Simulation summary

[r²SCAN+rVV10] KNaGa2Te4 in C2/c, monoclinic: E_f = -0.7 eV per atom
[r2SCAN] WFe2B2 in P4/mbm: E_f = -0.3 eV per atom
[r2SCAN] LiAl5S8 in I-4m2, tetragonal: E_f = -1.3 eV per atom
[PBEsol] Li3PtGe3 in P-4m2, tetragonal: E_f = -0.4 eV per atom
[r²SCAN+U] NiRhTeO6 in P4_2nm, tetragonal: E_f = -1.1 eV per atom
[HSE06] ZnThN2 in P3m1, trigonal: E_f = -0.9 eV per atom
[r2SCAN] Ca2HgAs2 in Cmc2_1, orthorhombic: E_f = -1.0 eV per atom
[HSE06] Ge3Se2 in P-3m1, trigonal: E_f = -0.1 eV per atom
[r2SCAN] Li2WO4 (lithium tungstate) in P2/c, monoclinic: E_f = -2.3 eV per atom [expt.: Li2WO4 (R-3): formation enthalpy = -1603 kJ/mol]
[HSE06] K2Na2CaP14 in R-3, rhombohedral: E_f = -0.4 eV per atom
[r2SCAN] ReCuAl2 in I-4m2, tetragonal: E_f = -0.2 eV per atom
[r2SCAN] BaCa2LaIr in P4/mmm: E_f = -0.3 eV per atom
[HSE06] Sc4C3 in I-43d, cubic: E_f = -0.6 eV per atom
[PBEsol] OsGeSi in P4mm, tetragonal: E_f = -0.1 eV per atom
[r²SCANh] Bi2O3 (bismuth oxide) in C2/c, monoclinic: E_f = -1.2 eV per atom [expt.: Bi2O3 (P21/c): formation enthalpy = -138 kcal/mol (298 K)]
[r2SCAN] Sc3Pt2AuSnSb2 in P3m1: E_f = -1.1 eV per atom
[r²SCAN+rVV10] Ni2Zr3S6 in R3c, rhombohedral: E_f = -1.5 eV per atom
[r2SCAN] Ag2GaBO4 in I-4, tetragonal: E_f = -1.5 eV per atom
[r²SCAN+D4] Zr2CI2 in P3m1, trigonal: E_f = -1.0 eV per atom
[r2SCAN] Cu2O3 (copper(III) oxide) in Fdd2, orthorhombic: E_f = -0.6 eV per atom
[r²SCAN+rVV10] Ca2AgBi in Fm-3m: E_f = -0.7 eV per atom
[r²SCAN+rVV10] Zn4Sb2Te3 in P2_12_12, orthorhombic: E_f = -0.3 eV per atom
[r2SCAN] RbSrFe4P4 in P4/mmm, tetragonal: E_f = -0.6 eV per atom
[r²SCAN+rVV10] Cs3Rh2Cl9 in P63/mmc: E_f = -1.6 eV per atom